ZrNi4 (space group C2/m); DFT (r2SCAN); magnetisation 0.12 T; spin polarisation at Fermi level -40 %
Ce2Si2O7 (space group P21/c); r2SCAN+U; magnetisation 0.15 T
tetragonal Pd$_{3}$Ag (space group I4/mmm); DFT (r2SCAN); magnetisation 0.12 T; spin polarisation at Fermi level -57 %
EuAlF5 (space group Immm); DFT (r2SCAN); magnetisation 0.78 T
monoclinic YSc$_{5}$ (space group Cm); DFT (r2SCAN); magnetisation 0.30 T; spin polarisation at Fermi level -12 %
orthorhombic Ti$_{3}$V$_{3}$Au$_{2}$ (space group Pmm2); DFT (r2SCAN); magnetisation 0.066 T; spin polarisation at Fermi level 10 %
orthorhombic Fr$_{2}$Cu$_{2}$VTe$_{4}$ (space group C222); r2SCAN+rVV10; magnetisation 0.040 T; spin polarisation at Fermi level 100 %
Fr2US3 (space group No. 12); r2SCAN+rVV10; magnetisation 0.12 T
Mn3Rh4Ge (space group I4/mmm); DFT (r2SCAN); magnetisation 1.42 T; spin polarisation at Fermi level 57 %
tetragonal Cs$_{2}$RhBr$_{2}$Cl$_{4}$ (space group I4/mmm); r2SCAN+rVV10; magnetisation 0.044 T; spin polarisation at Fermi level -100 %
Ba2HfIrO6 (space group No. 166); DFT (r2SCAN); magnetisation 0.081 T; spin polarisation at Fermi level -100 %
Pd14PtBi (space group Amm2); DFT (r2SCAN); magnetisation 0.16 T; spin polarisation at Fermi level -53 %
CsTlNbBr6 (space group C2/c); r2SCAN+rVV10; magnetisation 0.035 T
triclinic Na$_{2}$LiNiCl$_{6}$ (space group P1); r2SCAN+U; magnetisation 0.054 T
orthorhombic Sc$_{5}$HfIn$_{2}$ (space group Pbam); DFT (r2SCAN); magnetisation 0.27 T; spin polarisation at Fermi level 41 %
tetragonal Na$_{2}$SrUF$_{8}$ (space group I$\bar{4}$m2); r2SCAN+U; magnetisation 0.13 T
MnNiZn2 (space group Fm-3m); DFT (r2SCAN); magnetisation 0.87 T; spin polarisation at Fermi level 3 %
orthorhombic BaLaMnS$_{4}$ (space group Cmcm); DFT (r2SCAN); magnetisation 0.28 T; spin polarisation at Fermi level 100 %
monoclinic Rb$_{3}$LaCe$_{2}$S$_{6}$ (space group C2/m); r2SCAN+rVV10; magnetisation 0.065 T
monoclinic Cs$_{3}$Bi$_{2}$PuTe$_{6}$ (space group C2/m); r2SCAN+rVV10; magnetisation 0.12 T
orthorhombic Ni$_{5}$GeO$_{4}$(BO$_{3}$)$_{2}$ (space group Pmc2$_{1}$); r2SCAN+U; magnetisation 0.14 T
orthorhombic AgCuSbO$_{4}$ (space group Imma); DFT (r2SCAN); magnetisation 0.13 T
CeEuAgTe2Se (space group Cmcm); r2SCAN+rVV10; magnetisation 0.53 T
cubic SrLa$_{3}$Mn$_{4}$O$_{12}$ (space group Im$\bar{3}$m); r2SCAN+U; magnetisation 0.75 T; spin polarisation at Fermi level 100 % [experimental value: La0.75Sr0.25MnO3 (alloy): saturation moment per atom = 0.78 μB (single crystal, 4.2 K)]
monoclinic La$_{3}$In$_{2}$Al$_{2}$ (space group C2/m); DFT (r2SCAN); magnetisation 0.040 T; spin polarisation at Fermi level 7 %
LaCo2Ge (space group P63/mmc); DFT (r2SCAN); magnetisation 0.43 T; spin polarisation at Fermi level -53 %
cubic VCrMnGa (space group F$\bar{4}$3m); DFT (r2SCAN); magnetisation 0.68 T; spin polarisation at Fermi level -11 %
Tl4CrSe4 (space group C2/m); r2SCAN+rVV10; magnetisation 0.13 T; spin polarisation at Fermi level 32 %
CaZnVF6 (space group P-31c); r2SCAN+U; magnetisation 0.29 T
cubic Ba$_{2}$AmIrO$_{6}$ (space group Fm$\bar{3}$m); DFT (r2SCAN); magnetisation 0.31 T; spin polarisation at Fermi level 100 %
hexagonal SrIr$_{3}$Zn$_{2}$ (space group P6/mmm); DFT (r2SCAN); magnetisation 0.096 T; spin polarisation at Fermi level -59 %
monoclinic Co$_{3}$Cr(PO$_{4}$)$_{4}$ (space group Pm); r2SCAN+U; magnetisation 0.044 T